First-principles data

clean Co(0001) single-crystal surface, ordered monolayer of the thiol C2H6S (R-SH → RS* + ½ H2, R = ethyl), molecules packed at 4.76 per nm², 1 to a cell
functional: r²SCAN+rVV10 on rev-vdW-DF2 geometries
remark: not checked against measurements; uncertain by about 0.2 μB
change in spin moment of the ferromagnetic slab upon adsorption: -0.1 μB per molecule